Calculated properties

tetragonal SrAgZnGa₂ (space group I4̄m2, tetragonal) was studied in r2SCAN, where its product of resistivity and electron mean free path along the least favourable axis equals 13.0 ×10⁻¹⁶ Ω m².

trigonal Au₄In₂AlSn₃ (space group P3m1, trigonal) was studied in r2SCAN, where its product of resistivity and electron mean free path along the least favourable axis equals 28.8 ×10⁻¹⁶ Ω m².